| compound | symmetry | method | volume [Å³/atom] |
|---|---|---|---|
| Na3Sc3UTe8 | R-3m | r²SCAN+rVV10 | 30.6 |
| Tc2LaC2 | Fddd | r2SCAN | 14.4 |
| Pd12Ca | P6/mmm | r2SCAN | 16.4 |
| PtIrCo | I4mm | r2SCAN | 13.6 |
| Co3NiSe8 | C2/m | r²SCAN+rVV10 | 17.8 |
| CdCePN | R-3m | r2SCAN | 19.1 |
| Ba3In9Sn2 | Immm | r2SCAN | 30.4 |
| Ba3Cu2HgO6 | P4/mmm | r²SCAN+U | 17.2 |
| C14H15NO4 | C2/c | r²SCAN+rVV10 | 8.9 |
| ordered Ca2In0.5Ga0.5 | C2/c | r2SCAN | 31.8 |
| AgNiTe | P4/nmm | r2SCAN | 18.6 |
| Li2KPS4 | I-42m | r2SCAN | 21.4 |